Crystal & Case & Theory & Remark & Average Z*$_{Born}$(Sm) [e] & Average Z*$_{Born}$(Hf) [e] & Average Z*$_{Born}$(O) [e] \\
\hline
tetragonal (P42/nmc) HfO2 with Sm on 6.25% of the cation sites and compensating vacancies on 1.56% of the O sites & stress-free, one quasi-random Hf30Sm2O63 cell & r2SCAN+rVV10 & the tetragonal cell is distorted, and is tetragonal only on average & 4.07 & 5.24 & -2.62 \\